DFT results

## surface reaction MoF_ad → Mo_ad + F_ad on C/Mo(110) (C precoverage 8.9 atoms nm⁻²), in-plane cell area 1.12 nm²
harmonic transition-state theory on RPBE//rev-vdW-DF2 results
remark: the surface itself rearranges; the layer rearranges into a lower form than its reference; the layer has a lower arrangement that the search missed; the barrier may be too high, as the path starts above the reactants' lowest state; the layer rearranges into a higher form than its reference, and a lower one may exist; may include a further rebuilding of the surface; the barrier may be too low, as DFT didn't follow the whole path
log10 of the backward rate constant in s⁻¹ (300 °C, per site at unit coverages): 0.9